{"formula": "SrMnCl4", "sg": "P2/c", "xc": "r2SCAN+U+rVV10", "formation enthalpy [eV atom⁻¹]": -2.22}
{"formula": "monoclinic ordered CuGa0.5Al0.5SeS", "sg": "C2", "xc": "B3LYP", "formation enthalpy [eV atom⁻¹]": -0.85}